{"formula": "Y5ZrSb6", "sg": "C2/m, No. 12", "xc": "r2SCAN", "DOS within ~0.4 eV of EF [states/eV per atom]": 0.281}